Within DFT (LDA), CuNi₄Al₅ [P4/mmm] is found to have an atomic volume of 11.6 Å³/atom.
Within r²SCAN+D3(BJ)+SOC, InAlSb2 [Pmn21] is found to have an atomic volume of 31.6 Å³/atom.